Compound  Case  Theory  Remark  Result
alpha-cristobalite SiO2 (101) surface carrying 4.9 × 10¹⁴ single silanols/cm²  band of the Si-O stretch of O bonded to Hf and Si (mixed with the Hf-O stretch of O bonded to Hf and Si; motion of the slab's own bonds; one mode per cell) at the reacting site after the step O-HfCl3* + H2S → O-HfCl2(SH)* + HCl (earlier: HfCl4 binds at O-H and loses Cl as HCl), in-plane cell area of 1.6 nm²  r2SCAN+rVV10  the product may have lower forms  mean length of the stretching bonds 1.617 Å; Cartesian force constant between the bond's two atoms (along the bond) 24.0 eV/Å²; share of the named motion in the band 52 %
Si(001)-(2×1):H surface (termination intact outside the sites involved)  band of the symmetric C-H stretch of CH3 bonded to Ge (one mode per cell) at the reacting site after the step SiH3CH3(g) → SiH3* + CH3* (at neighbouring atoms of two dimers in one row (bare Ge and bare Ge)), in-plane cell area of 2.4 nm²  DFT (PBEsol)  the product may have lower forms  mean length of the stretching bonds 1.101 Å